{"formula": "La2Rh3PtIn2", "sg": "P3m1, trigonal", "xc": "r2SCAN", "mean Bader basin volume (La) [Å³]": 21.0, "mean Bader basin volume (Rh) [Å³]": 21.3, "mean Bader basin volume (Pt) [Å³]": 24.4, "mean Bader basin volume (In) [Å³]": 19.7}
{"formula": "CaCuZnSi2", "sg": "I-4m2, tetragonal", "xc": "r2SCAN", "mean Bader basin volume (Ca) [Å³]": 13.2, "mean Bader basin volume (Cu) [Å³]": 15.3, "mean Bader basin volume (Zn) [Å³]": 14.9, "mean Bader basin volume (Si) [Å³]": 20.3}
{"formula": "C30H22Cl4CuN8O4", "sg": "P-1, triclinic", "xc": "r²SCAN+rVV10", "mean Bader basin volume (Cu) [Å³]": 9.3, "mean Bader basin volume (C) [Å³]": 8.8, "mean Bader basin volume (O) [Å³]": 15.3, "mean Bader basin volume (N) [Å³]": 13.3, "mean Bader basin volume (H) [Å³]": 6.3, "mean Bader basin volume (Cl) [Å³]": 31.1}
{"formula": "Fr2NaAcI6", "sg": "Fm-3m, cubic", "xc": "r²SCAN+rVV10", "mean Bader basin volume (Fr) [Å³]": 51.8, "mean Bader basin volume (Na) [Å³]": 9.3, "mean Bader basin volume (Ac) [Å³]": 25.9, "mean Bader basin volume (I) [Å³]": 57.9}
{"formula": "La2Rh5B4", "sg": "Fmmm", "xc": "r2SCAN", "mean Bader basin volume (La) [Å³]": 19.7, "mean Bader basin volume (Rh) [Å³]": 16.4, "mean Bader basin volume (B) [Å³]": 8.9}
{"formula": "B2 ScAl", "sg": "Pm-3m, cubic", "xc": "r2SCAN", "mean Bader basin volume (Sc) [Å³]": 12.6, "mean Bader basin volume (Al) [Å³]": 25.7}
{"formula": "Ag2Mn3Br8", "sg": "R-3m, rhombohedral", "xc": "r²SCAN+U+rVV10", "mean Bader basin volume (Ag) [Å³]": 22.1, "mean Bader basin volume (Mn) [Å³]": 12.1, "mean Bader basin volume (Br) [Å³]": 33.2}
{"formula": "C16H16N2O10Zn", "sg": "P1, triclinic", "xc": "r²SCAN+rVV10", "mean Bader basin volume (N) [Å³]": 10.6, "mean Bader basin volume (H) [Å³]": 4.4, "mean Bader basin volume (Zn) [Å³]": 10.8, "mean Bader basin volume (C) [Å³]": 8.4, "mean Bader basin volume (O) [Å³]": 17.1}